Simulation summary

GaAl3As4 (space group R3m)
functional: DFT-PBE
a-axis length: 4.055 Å
unit cell dimension c: 39.70 Å
density ρ: 3.969 g cm⁻³
average nearest-neighbor distance: 2.481 Å

Hf5TaN6 (space group Amm2, No. 38), +0.8% (001) biaxial strain
functional: DFT-PBE
a-axis length: 5.503 Å
b-axis lattice constant: 3.143 Å
unit cell dimension c: 16.15 Å
density ρ: 13.76 g cm⁻³
average nearest-neighbor distance: 2.246 Å
shortest Hf–neighbor distance in the first coordination shell: 2.243 Å

GeBiSb3S7 (space group P3m1)
functional: rVV10
a-axis length: 3.983 Å
unit cell dimension c: 21.67 Å
density ρ: 4.861 g cm⁻³
average nearest-neighbor distance: 2.751 Å

CsVO2F2 (space group Pnma, No. 62)
functional: PBE+U
a-axis length: 8.703 Å
b-axis lattice constant: 7.156 Å
unit cell dimension c: 8.425 Å

Nb5Mn5Si6 (space group P31m, No. 157), pressurized to 6 GPa
functional: DFT-PBE
a-axis length: 7.152 Å
unit cell dimension c: 5.002 Å
density ρ: 6.803 g cm⁻³
average nearest-neighbor distance: 2.443 Å
shortest Nb–neighbor distance in the first coordination shell: 2.444 Å
d_max from Nb to its first coordination shell: 3.202 Å

Cs2Sn2Cl3Br3 (space group P-4m2, No. 115)
functional: DFT-PBE
a-axis length: 5.786 Å
unit cell dimension c: 11.54 Å
density ρ: 3.649 g cm⁻³
average nearest-neighbor distance: 3.102 Å
shortest Cs–neighbor distance in the first coordination shell: 4.001 Å
d_max from Cs to its first coordination shell: 4.174 Å

WMoP2Cl2 (space group P-6m2, No. 187)
functional: rev-vdW-DF2
a-axis length: 3.027 Å
unit cell dimension c: 13.10 Å
density ρ: 6.590 g cm⁻³
average nearest-neighbor distance: 2.508 Å

AgPd2AuIn2 (space group P3m1, No. 156)
functional: DFT-PBEsol
a-axis length: 4.566 Å
unit cell dimension c: 5.670 Å
density ρ: 12.12 g cm⁻³
average nearest-neighbor distance: 2.769 Å
shortest Ag–neighbor distance in the first coordination shell: 2.752 Å

Ta3Zr2NbN3 (space group Cm, No. 8), +1.5% (001) biaxial strain
functional: DFT-r2SCAN
a-axis length: 5.492 Å
b-axis lattice constant: 9.461 Å
unit cell dimension c: 4.979 Å
density ρ: 11.04 g cm⁻³
average nearest-neighbor distance: 2.186 Å
shortest Nb–neighbor distance in the first coordination shell: 2.219 Å

tantalum pentoxide (space group Pmm2, No. 25), +1.6% uniaxial strain parallel to [010]
functional: DFT-PBE
a-axis length: 3.873 Å
b-axis lattice constant: 7.535 Å
unit cell dimension c: 6.189 Å
density ρ: 8.125 g cm⁻³
average nearest-neighbor distance: 1.949 Å
shortest O–neighbor distance in the first coordination shell: 1.927 Å
expt.: unstrained Ta2O5 (phase not stated): density = 8.2 g/cm³ (given as specific gravity)

CoNi4Cu5 (space group P-6m2, No. 187), pressurized to 5 GPa
functional: DFT-PBEsol
a-axis length: 2.446 Å
unit cell dimension c: 20.37 Å
density ρ: 9.614 g cm⁻³
average nearest-neighbor distance: 2.446 Å
shortest Co–neighbor distance in the first coordination shell: 2.446 Å
d_max from Co to its first coordination shell: 2.495 Å

ZnGaAlSe4 (space group I-4, No. 82)
functional: DFT-r2SCAN
a-axis length: 5.568 Å
unit cell dimension c: 10.94 Å
density ρ: 4.683 g cm⁻³
average nearest-neighbor distance: 2.415 Å

KRuO4 (space group I41/a)
functional: DFT-PBEsol
a-axis length: 5.628 Å
unit cell dimension c: 12.58 Å
density ρ: 3.404 g cm⁻³
average nearest-neighbor distance: 1.900 Å
shortest Ru–neighbor distance in the first coordination shell: 1.729 Å
d_max from Ru to its first coordination shell: 1.729 Å
expt.: a = 5.61, c = 12.99 Å (scheelite), density = 3.32 g/cm³

NaBi (space group P4/mmm)
functional: DFT-PBEsol
a-axis length: 3.364 Å
unit cell dimension c: 4.897 Å
density ρ: 6.950 g cm⁻³
average nearest-neighbor distance: 3.364 Å
expt.: a = 3.467, c = 4.82 Å (tetragonal), density = 6.65 g/cm³ (X-ray)

Mg2Zn2S3Se (space group P3m1, No. 156)
functional: DFT-PBEsol
a-axis length: 3.944 Å
unit cell dimension c: 12.86 Å
density ρ: 3.397 g cm⁻³
average nearest-neighbor distance: 2.387 Å
shortest S–neighbor distance in the first coordination shell: 2.319 Å
d_max from S to its first coordination shell: 2.457 Å

chromium vanadate (space group I41md, No. 109)
functional: DFT-PBE
a-axis length: 6.441 Å
unit cell dimension c: 5.740 Å
density ρ: 4.656 g cm⁻³
average nearest-neighbor distance: 1.874 Å
shortest V–neighbor distance in the first coordination shell: 1.832 Å
d_max from V to its first coordination shell: 1.982 Å

stannite copper cadmium tin selenide
functional: DFT-PBEsol
a-axis length: 5.804 Å
unit cell dimension c: 11.40 Å
density ρ: 5.831 g cm⁻³
average nearest-neighbor distance: 2.448 Å
shortest Cu–neighbor distance in the first coordination shell: 2.392 Å
d_max from Cu to its first coordination shell: 2.392 Å
expt.: a = 5.832 Å (tetragonal), density = 5.77 g/cm³ (stannite, 298 K)

InGaBSb3 (space group Cm)
functional: DFT-PBE
a-axis length: 22.84 Å
b-axis lattice constant: 4.197 Å
unit cell dimension c: 6.890 Å
density ρ: 5.638 g cm⁻³
average nearest-neighbor distance: 2.519 Å
conventional-cell β: 90.12 °

Fe9Rh3B4 (space group Pm)
functional: DFT-PBE
a-axis length: 4.467 Å
b-axis lattice constant: 6.863 Å
unit cell dimension c: 5.454 Å
conventional-cell β: 90.10 °

GaAlAsSb (space group P3m1, No. 156), +1% (0001) biaxial strain
functional: DFT-PBEsol
a-axis length: 4.202 Å
unit cell dimension c: 6.835 Å
density ρ: 4.662 g cm⁻³
average nearest-neighbor distance: 2.526 Å
shortest Al–neighbor distance in the first coordination shell: 2.531 Å
d_max from Al to its first coordination shell: 2.672 Å

L12 Ni3Ge
functional: DFT-PBE
a-axis length: 3.579 Å
density ρ: 9.011 g cm⁻³
average nearest-neighbor distance: 2.530 Å
expt.: a = 3.57 Å (ordered Cu3Au type)

IrO2 (space group P42/mnm), -1% uniaxial strain along [001]
functional: DFT-PBE
a-axis length: 4.556 Å
unit cell dimension c: 3.159 Å
density ρ: 11.36 g cm⁻³
average nearest-neighbor distance: 1.982 Å
shortest O–neighbor distance in the first coordination shell: 1.982 Å
d_max from O to its first coordination shell: 2.008 Å
expt.: unstrained IrO2 (P42/mnm): density = 11.7 g/cm³; unstrained IrO2 (rutile, P42/mnm): a = 4.49, c = 3.14 Å

BiSb3Te6, sheet
functional: DFT-PBE
a-axis length: 4.328 Å
b-axis lattice constant: 7.516 Å
average nearest-neighbor distance: 3.038 Å
thickness d from the bottommost to the topmost atom: 7.467 Å
shortest Bi–neighbor distance in the first coordination shell: 3.086 Å
d_max from Bi to its first coordination shell: 3.238 Å

ordered Si2.5Ge0.5C2 (space group R3m, No. 160)
functional: DFT (LDA)
a-axis length: 3.039 Å
unit cell dimension c: 44.31 Å
density ρ: 3.670 g cm⁻³
average nearest-neighbor distance: 1.930 Å